Computed values

Task: estimate the r²SCAN+rVV10 result for Cs3Ca2PaSe6 (No. 12).
Answer: hole effective mass at 2° from [101] 1.9 m0, b-axis hole effective mass 3.1 m0 and hole effective mass at 7° from [10−1] 3.2 m0